Rh4AgLi in Pmmm, +1.2% shear strain between [010] and [001]; PBEsol; softest optical mode frequency at q = 0 (negative if unstable) 76.90 cm^-1